DFT results

## Ca<sub>3</sub>Ce<sub>2</sub>ZrP<sub>6</sub> (#12)
r2SCAN meta-GGA results
electron effective mass in a direction tilted 19 degrees from the perpendicular to the ab plane: 1.1 m0
effective electron mass in the b direction: 1.5 m0
m<sub>e</sub>* at 19° from a: 1.9 m0

## C4H14ClErO9 (C2/c)
r2SCAN+rVV10 results
average Bader volume per Er atom: 12.0 Å³
average Bader volume per H atom: 3.2 Å³
average Bader volume per C atom: 6.6 Å³
average Bader volume per O atom: 16.5 Å³
average Bader volume per Cl atom: 32.0 Å³